| crystal | space group | theory | result |
|---|---|---|---|
| GdClF₂ | Cmcm, No. 63 | r²SCAN | nearest neighbours (Gd–F) 2.35 Å; nearest neighbours (Gd–Cl) 2.83 Å |
| Ba₂Hf₃Se₈ | C2/m, No. 12 | r²SCAN+rVV10 | electron effective mass 0.82 electron masses |
| Ba2BiGeS5 | Cmc21 | r²SCAN+rVV10 | bulk modulus 44 GPa |
| HgTi₂Se₄ | C2/m, No. 12 | HSE | theoretical band gap 0.00 eV |